We ran ωB97M-V/SMD//B3LYP-D4 on the second transition state in the aqueous cleavage of the Si-Ge bond of Si(OH)3-Ge(GeH3)3 (a cluster model of SiGe) by OH⁻ (3 further explicit waters, etchant at 1 mol/L, associative path; at this point: Si-Ge breaks) and found that its Si-Ge Wiberg bond order (bond to the leaving group) is 0.39, its intrinsic atomic orbital charge on the central Si is 1.79 e and its intrinsic atomic orbital charge on the leaving Ge is -0.34 e. When the first intermediate in the aqueous cleavage of the Si-Ge bond of Si(GeH3)3-GeH3 (a cluster model of SiGe) by water (helped by NH3) (3 further explicit waters, etchant at 1 mol/L, associative path; at this point: adduct) is calculated with ωB97M-V/SMD//B3LYP-D4, the Si-Ge Wiberg bond order (bond to the leaving group) is 0.95, the intrinsic atomic orbital charge on the central Si is 0.40 e, the intrinsic atomic orbital charge on the leaving Ge is 0.20 e and the Si-O Wiberg bond order (new bond) is 0.41. We ran ωB97M-V/SMD//B3LYP-D4 on the first transition state of Si-Ge bond breaking in the wet etching of SiGe by aqueous HF₂⁻ (cluster model Si(OH)F₂-GeH₃) (3 further explicit waters, etchant at 1 mol/L, associative path; at this point: Si-F forms) and found that its Si-Ge Wiberg bond order (bond to the leaving group) is 0.90, its intrinsic atomic orbital charge on the central Si is 1.64 e, its intrinsic atomic orbital charge on the leaving Ge is 0.16 e and its Si-F Wiberg bond order (forming bond) is 0.18. We ran ωB97M-V/SMD//B3LYP-D4 on the first saddle point on the reaction path for Si–Ge bond breaking by water with NH₃ assistance in the water-solvated SiGe model cluster SiH(GeH₃)(OH)-GeH₃ (3 further explicit waters, etchant at 1 mol/L, associative path; at this point: Si-O forms and H transfer) and found that its Si-Ge Wiberg bond order (bond to the leaving group) is 0.74, its intrinsic atomic orbital charge on the central Si is 0.93 e, its intrinsic atomic orbital charge on the leaving Ge is 0.01 e and its Si-O Wiberg bond order (forming bond) is 0.42.